Computed values

## Au3In2 [P-3m1], (10-10) facet, half a plane of AuIn termination above AuIn
r2SCAN meta-GGA results
workfunction: 4.4 eV

## Ga7BN8 [Cm], thulium-on-gallium substitution, site 4b at 0.34 0.24 0.17, in the growth that favours it most
r2SCAN with HSE06 band edges results
remark: further charges may be stable
formation energy in the +2 charge state with the Fermi level at the valence band maximum: 1.01 eV
formation energy in the 0 charge state with the Fermi level at the valence band maximum: 1.54 eV
formation energy in the -1 charge state with the Fermi level at the valence band maximum: 5.25 eV
formation energy in the -2 charge state with the Fermi level at the valence band maximum: 8.70 eV

## low quartz (SiO2), defect pair of a boron-on-silicon substitution and the hydrogen interstitial
HSE06 hybrid DFT results
remark: B_Si–H_i(-2) is lower with its parts further apart; the host may rearrange around B_Si–H_i(-2); shallow levels aren't counted
minimum stable defect charge q: -2 e

## hexagonal WO3 [P6/mmm]
r2SCAN meta-GGA results
E_above_hull: 48 meV/atom
atomization energy per atom: 6.39 eV atom⁻¹
ρ: 6.45 g/cc
formation energy per atom including spin-orbit coupling: -2.251 eV atom⁻¹
experiment: WO3 (P21/c): cohesive energy = 2439.8 kJ/mol (atomisation enthalpy at 298 K); WO3 (monoclinic, P21/c): formation enthalpy = -842.7 kJ/mol (298 K); WO3 (α): density = 7.29 g/cm³ (theoretical (fully dense) density)

## PdAl2 [Fm-3m], (1 1 0) facet, half a plane of PdAl2 termination above PdAl2
r2SCAN meta-GGA results
surface energy γ: 1.5 J/m^2

## HgPbP14 [Pnma], silicon-on-phosphorus substitution, site 4c at 0.09 0.25 0.39
r2SCAN with HSE06 band edges results
remark: further charges may be stable
acceptor ionization energy (0/1−): 0.82 eV
(0/1−) acceptor level below the conduction band: 1.22 eV

## Ti2Pt2GaBi [I-42d], (101) surface, ending in Pt over TiBi, from the bulk band edges
r2SCAN meta-GGA results
electron affinity χ: 3.6 eV

## wurtzite ZnO, diffusion of the Cd_Zn-v_Zn complex, doubly negative
r2SCAN meta-GGA results
3D migration barrier: 1.06 eV
peak energy of the highest guest-atom jump: 0.42 eV

## MgScGaO4 [Imma], missing magnesium atom
r2SCAN with HSE06 band edges results
remark: further charges may be stable
zero-phonon line energy E_ZPL for capture of an electron by the defect with charge -1: 2.79 eV
Franck-Condon shift dFC for capture of an electron by a center of charge -1: 1.19 eV
average phonon energy for electron capture in charge state -1: 56 meV
lower bound on the HR factor for electron capture at charge -1: 21.0
classical barrier for nonradiative electron capture in the -1 charge state: 0.54 eV
emission peak energy for radiative electron capture in charge state -1: 1.61 eV

## YbMn4Al8 [I4/mmm]
r2SCAN meta-GGA results
first-neighbor distance r(Mn–Mn): 2.54 Å
closest Mn–Al contact distance: 2.57 Å
closest Yb–Al contact distance: 3.04 Å

## Ga2SbP [I-42d], P vacancy, in the growth that favours it most
r2SCAN with HSE06 band edges results
defect formation energy with EF halfway between the VBM and CBM: 1.75 eV

## 2H-MoS2, scandium-on-molybdenum substitution
r2SCAN+rVV10 with HSE06 band edges results
remark: further charges may be stable
acceptor ionization energy (0/1−): 0.17 eV
(0/1−) acceptor level below the conduction band: 1.30 eV
(1−/2−) double acceptor level above the valence band: 0.93 eV
(1−/2−) double acceptor level below the conduction band: 0.55 eV

## Ag3NSeO3 [R3c], interstitial H, in equilibrium with the phases into which the crystal would decompose
r2SCAN with HSE06 band edges results
remark: further charges may be stable
defect formation energy with EF halfway between the VBM and CBM: 0.96 eV

## Sr3WN4 [Pmn21], lithium-on-strontium substitution, site 2a at 0 0.14 0
r2SCAN with HSE06 band edges results
remark: further charges may be stable
zero-phonon line energy E_ZPL for capture of an electron by the defect with charge 0: 2.55 eV
Franck-Condon shift dFC for capture of an electron by a center of charge 0: 0.37 eV
average phonon energy for electron capture in charge state 0: 56 meV
lower bound on the HR factor for electron capture at charge 0: 6.6
classical barrier for nonradiative electron capture in the 0 charge state: 3.23 eV
emission peak energy for radiative electron capture in charge state 0: 2.18 eV

## Ag2B2SeS3 [C2], (0 0 1) facet, S termination above B, from the bulk band edges
r2SCAN meta-GGA results
ionization energy: 5.9 eV

## Sm3Os [Pnma], (0 1 0) facet, Sm termination above SmOs
r2SCAN meta-GGA results
surface energy γ: 0.9 J/m^2